First-principles data

Crystal & System & Functional & Remark & Result \\
\hline
H/Si(100)-(2×1) (1 H per dimer atom, then H → Cl at 0.8 nm⁻²) & recoil ejection of Cl from the surface, PKA: outermost Cl with 1 Cl–Si bond to the surface, E_PKA = 5.013 eV, direction: outward normal, cell: 1.18 nm², temperature: 0 K, one trajectory & r2SCAN molecular dynamics & - & force pulling the Cl atom back toward the surface at 10.17 fs 2.48 eV/Å; force pulling the Cl atom back toward the surface at 22.44 fs 2.24 eV/Å; force pulling the Cl atom back toward the surface at 35.64 fs 1.80 eV/Å; force pulling the Cl atom back toward the surface at 53.24 fs 1.12 eV/Å; force pulling the Cl atom back toward the surface at 77.44 fs 0.46 eV/Å \\
clean Cu(100) + 1.0 Cl/nm² & recoil ejection of Cl from the surface, T = 0 K, cell area A = 1.01 nm², E_recoil = 3.771 eV, outward and ⊥ surface, outermost Cl bound to 4 substrate Cu atoms, single trajectory & r2SCAN molecular dynamics & the fragment may still share charge with the slab where its flight was stopped & force pulling the Cl atom back toward the surface at 13.21 fs 1.48 eV/Å; force pulling the Cl atom back toward the surface at 24.46 fs 1.57 eV/Å; force pulling the Cl atom back toward the surface at 40.16 fs 1.31 eV/Å; force pulling the Cl atom back toward the surface at 55.75 fs 0.92 eV/Å; force pulling the Cl atom back toward the surface at 77.96 fs 0.44 eV/Å \\
hydroxylated monoclinic HfO2(-111), with 2.3 terminal OH and 2.3 bridging OH per nm², then modified (OH replaced by Cl: 3.1 per nm²) & recoil ejection of Cl from the surface, PKA: Cl with 2 Cl–Hf bonds to the surface, depth from topmost atom: 0.28 Å, E_PKA = 6.889 eV, direction: outward normal, cell: 1.31 nm², temperature: 0 K, one trajectory & r2SCAN molecular dynamics & the fragment may still share charge with the slab where its flight was stopped & force pulling the Cl atom back toward the surface at 8.75 fs 2.16 eV/Å; force pulling the Cl atom back toward the surface at 17.75 fs 2.25 eV/Å; force pulling the Cl atom back toward the surface at 28.25 fs 1.79 eV/Å; force pulling the Cl atom back toward the surface at 38.75 fs 1.37 eV/Å; force pulling the Cl atom back toward the surface at 52.25 fs 0.99 eV/Å; force pulling the Cl atom back toward the surface at 65.75 fs 0.71 eV/Å \\
initially adsorbate-free TiN(100) slab with Cl added at an areal density of 2.8 nm⁻² & recoil ejection of Cl from the surface, PKA: outermost Cl with 1 Cl–Ti bond to the surface, E_PKA = 4.378 eV, direction: outward normal, cell: 0.71 nm², temperature: 0 K, one trajectory & r2SCAN molecular dynamics & the fragment may still share charge with the slab where its flight was stopped & force pulling the Cl atom back toward the surface at 10.63 fs 1.99 eV/Å; force pulling the Cl atom back toward the surface at 23.5 fs 1.79 eV/Å; force pulling the Cl atom back toward the surface at 38.79 fs 1.16 eV/Å; force pulling the Cl atom back toward the surface at 55.63 fs 0.62 eV/Å; force pulling the Cl atom back toward the surface at 72.47 fs 0.32 eV/Å \\
Si0.5Ge0.5(100)-(2×1), with one H on each dimer atom, then modified (H replaced by Cl: 6.5 per nm²) & recoil ejection of Cl from the surface, PKA: outermost Cl with 1 Cl–Ge bond to the surface, E_PKA = 4.014 eV, direction: outward normal, cell: 1.22 nm², temperature: 0 K, one trajectory & r2SCAN molecular dynamics & - & force pulling the Cl atom back toward the surface at 13.19 fs 2.34 eV/Å; force pulling the Cl atom back toward the surface at 25.17 fs 1.98 eV/Å; force pulling the Cl atom back toward the surface at 43.24 fs 1.44 eV/Å; force pulling the Cl atom back toward the surface at 66.26 fs 0.68 eV/Å; force pulling the Cl atom back toward the surface at 94.08 fs 0.32 eV/Å \\